{"formula": "Pt2BeSi", "sg": "Fm-3m", "xc": "r²SCAN", "magnetic moment [μB/atom]": 0.00}
{"formula": "rhombohedral Ni3Se2", "sg": "R32", "xc": "r²SCAN", "magnetic moment [μB/atom]": 0.00}
{"formula": "NaZr2NbN4", "sg": "Cmmm", "xc": "r²SCAN", "magnetic moment [μB/atom]": 0.00}
{"formula": "TlPb2InS4", "sg": "Cmmm", "xc": "r²SCAN+rVV10", "magnetic moment [μB/atom]": 0.00}
{"formula": "HgSn2Br6", "sg": "C2/m", "xc": "r²SCAN+rVV10", "magnetic moment [μB/atom]": 0.00}
{"formula": "HgIn2S4", "sg": "I-4", "xc": "r²SCAN", "magnetic moment [μB/atom]": 0.00}
{"formula": "Ca3Ru(CN)4", "sg": "P-1", "xc": "DFT-LDA", "magnetic moment [μB/atom]": 0.00}
{"formula": "ordered Ge0.5Si0.5O2", "sg": "I-4", "xc": "HSE", "magnetic moment [μB/atom]": 0.00}
{"formula": "Ni3Cd2S2", "sg": "R-3m", "xc": "r²SCAN", "magnetic moment [μB/atom]": 0.00}
{"formula": "CsF5", "sg": "I4/mmm", "xc": "r²SCAN", "magnetic moment [μB/atom]": 0.00}
{"formula": "MoCrP2", "sg": "P-6m2", "xc": "r²SCAN", "magnetic moment [μB/atom]": 0.00}
{"formula": "CsPb2ClF4", "sg": "P4mm", "xc": "r²SCAN+rVV10", "magnetic moment [μB/atom]": 0.00}
{"formula": "KY3Zn4Te2", "sg": "R3m", "xc": "r²SCAN", "magnetic moment [μB/atom]": 0.00}
{"formula": "Ca2Pb", "sg": "Pnma", "xc": "r²SCAN", "magnetic moment [μB/atom]": 0.00}
{"formula": "RuCuBe2", "sg": "P4/mmm", "xc": "r²SCAN", "magnetic moment [μB/atom]": 0.00}
{"formula": "KBa3Ge4", "sg": "Imm2", "xc": "r²SCAN", "magnetic moment [μB/atom]": 0.00}
{"formula": "YMgPb", "sg": "P63/mmc", "xc": "r²SCAN", "magnetic moment [μB/atom]": 0.00}
{"formula": "MgTl2", "sg": "I4/mmm", "xc": "r²SCAN", "magnetic moment [μB/atom]": 0.00}
{"formula": "Hf2NH", "sg": "P3m1", "xc": "r²SCAN", "magnetic moment [μB/atom]": 0.00}
{"formula": "KBi2InO6", "sg": "R3", "xc": "r²SCAN", "magnetic moment [μB/atom]": 0.00}
{"formula": "La2Th", "sg": "Immm", "xc": "r²SCAN", "magnetic moment [μB/atom]": 0.00}
{"formula": "CsRbPb2Br6", "sg": "Pm", "xc": "r²SCAN", "magnetic moment [μB/atom]": 0.00}
{"formula": "KSn2S4", "sg": "C2/m", "xc": "r²SCAN", "magnetic moment [μB/atom]": 0.00}
{"formula": "CsInCl3", "sg": "Fm-3m", "xc": "r²SCAN+rVV10", "magnetic moment [μB/atom]": 0.00}
{"formula": "CdS", "sg": "R-3m", "xc": "HSE06+D3", "magnetic moment [μB/atom]": 0.00}
{"formula": "Ca3AsN", "sg": "Imma", "xc": "r²SCAN+rVV10", "magnetic moment [μB/atom]": 0.00}
{"formula": "Li2Be2SiTe5", "sg": "Imm2", "xc": "r²SCAN", "magnetic moment [μB/atom]": 0.00}
{"formula": "SmThN2Br", "sg": "P3m1", "xc": "r²SCAN", "remark": "4f moments left out", "magnetic moment [μB/atom]": 0.00}
{"formula": "CuHgTeI", "sg": "R3m", "xc": "r²SCAN+rVV10", "magnetic moment [μB/atom]": 0.00}
{"formula": "Cs2Na3(CN2)2(N3)", "sg": "Cm", "xc": "r²SCAN", "magnetic moment [μB/atom]": 0.00}
{"formula": "ScNb5Ga2Si2", "sg": "Amm2", "xc": "r²SCAN", "magnetic moment [μB/atom]": 0.00}
{"formula": "CaInAlS4", "sg": "I-4", "xc": "r²SCAN", "magnetic moment [μB/atom]": 0.00}